DFT results

Ga3P2Sb (space group P3m1, #156), on the lattice of In3P2Sb by LDA → mean distance to the nearest neighbour 2.535 Å, mean distance from the Ga site to its 4 nearest neighbours 2.620 Å
Ru3Si2 (space group P-6m2, #187), on the lattice of Ru3Ge2 by r2SCAN → mean distance to the nearest neighbour 2.455 Å, mean distance from the Si site to its first shell of neighbours 2.590 Å